Calculated properties

crystal & space group & system & theory & electron effective mass [m0] & experimental value \\
\hline
NaNCO & R3m & - & PBEsol & 0.65 & - \\
cassiterite (SnO$_2$) & - & - & LDA & 0.18 & electron mass 0.3 m_e (density-of-states) \\
InGa$_3$P$_4$ & #121 & with the lattice vectors of InGa$_3$As$_4$ & PBEsol & 0.04 & - \\
InAlP$_2$ & #156 & - & RPBE & 0.41 & - \\